Crystal & System & Functional & Remark & Result \\
\hline
neutral hydrolysis of the Ti–N bond of TiF₃-NH₂ (a model cluster for the oxidized titanium nitride surface) in water & pure-water hydrolysis, 3 explicit water molecules added & ωB97M-V/SMD//B3LYP-D4 & this method missed its lab check; the metal has fewer neighbors than in many solids, so may react far more easily than its film; the metal may hold too few waters; ωB97M-V's barriers on metals are below measured ones & Gibbs free energy of activation ΔG‡ at 25 °C for the greatest climb from the reactants or any previously reached minimum 50.3 kJ/mol; decadic logarithm of the Eyring–Polanyi rate per bond in s⁻¹ at 25 °C in neat water 4.0 \\
aqueous-phase silicon–nitrogen bond hydrolysis assisted by NH₃ in silicon nitride modeled as the Si(NHSiH₃)F₂-NHSiH₃ cluster & explicit solvation by 3 further H2O, 1 mol dm⁻³ etchant, associative mechanism as an alternative to the lowest route found & r2SCAN-D4/SMD//B3LYP-D4 & this method missed its lab check; ωB97M-V's Si-N barriers are far below those from measured etch rates & Gibbs free energy of activation ΔG‡ at 25 °C for the greatest climb from the reactants or any previously reached minimum 34.5 kJ/mol \\
hydrolytic breaking of the Si-Si bond by aqueous acid (H₃O⁺) in silicon modeled as the cluster Si(SiH₃)₂F-SiH₃ & 3 additional explicit waters, etchant concentration 1 mol/L, direct mechanism with no adduct formation, alternative to the lowest-energy path located & LC-ωPBE-D3(BJ)/SMD//B3LYP-D4 & this method missed its lab check; probably too high, as the hydronium must stay beside the bond & Gibbs free energy of activation ΔG‡ at 25 °C for the greatest climb from the reactants or any previously reached minimum 178.4 kJ/mol \\
the aqueous cleavage of the Si-C bond of SiF3-CH3 (a cluster model of a low-k organosilicate) by F⁻ & 6 further explicit waters, etchant at 1 mol/L, associative path & r2SCAN-D4/SMD//B3LYP-D4 & this method missed its lab check & Gibbs free energy of activation ΔG‡ at 25 °C for the greatest climb from the reactants or any previously reached minimum 108.0 kJ/mol; log₁₀(k_TST/s⁻¹) per bond (25 °C, [etchant] = 1 M) -6.1 \\
Si–H bond scission by OH⁻(aq) in the SiGe model cluster SiH(GeH₃)F–H & 3 additional explicit water molecules, 1 M etchant, associative mechanism & DLPNO-CCSD(T)/CBS//B3LYP-D4 plus ωB97M-V/SMD solvation & this method missed its lab check; rough, as its top isn't a saddle & Gibbs free energy of activation ΔG‡ at 25 °C for the greatest climb from the reactants or any previously reached minimum 48.1 kJ/mol; log₁₀(k_TST/s⁻¹) per bond (25 °C, [etchant] = 1 M) 4.4 \\
Si–Si bond cleavage in the silicon cluster model SiH(SiH₃)(OH)-SiH₃ by HF and H₃O⁺ in aqueous solution & with 3 extra water molecules treated explicitly, 1 mol L⁻¹ preassembled etchant, via an associative pathway & r2SCAN-D4/SMD//B3LYP-D4 & this method missed its lab check & Gibbs free energy of activation ΔG‡ at 25 °C for the greatest climb from the reactants or any previously reached minimum 110.8 kJ/mol; log10 of the Eyring rate constant per bond (s⁻¹) at 25 °C and 1 M preassociated etchant -6.6 \\
HF₂⁻ attack on a MoO₂(OH)-OMoO₂OH cluster representing MoO₃ with Mo–O bond rupture in aqueous medium & no further explicit waters, etchant at 1 mol/L, an alternative to the lowest path found, a path on which the metal first binds the new group & PBE0-D3(BJ)/SMD//B3LYP-D4 & this method missed its lab check; the metal has fewer neighbors than in many solids, so may react far more easily than its film; the metal may hold too few waters; with so few waters the barrier may be far off; ωB97M-V's barriers on metals are below measured ones; forms with a further bridge, which can be much lower, were left out & Gibbs free energy of activation ΔG‡ at 25 °C for the greatest climb from the reactants or any previously reached minimum 27.3 kJ/mol \\
the aqueous oxidation of the In-As bond of In(OH)2(H2O)-AsH2 (a cluster model of InAs) by H2O2 & 4 further explicit waters, etchant at 1 mol/L, multistep oxidation & PBE0-D3(BJ)/SMD//B3LYP-D4 & this method missed its lab check; B3LYP-D4 and ωB97M-V disagree, so the saddle may be misplaced; the metal has fewer neighbors than in many solids, so may react far more easily than its film; the metal may hold too few waters; ωB97M-V's barriers on metals are below measured ones & Gibbs free energy of activation ΔG‡ at 25 °C for the greatest climb from the reactants or any previously reached minimum 103.5 kJ/mol; log₁₀(k_TST/s⁻¹) per bond (25 °C, [etchant] = 1 M) -5.3 \\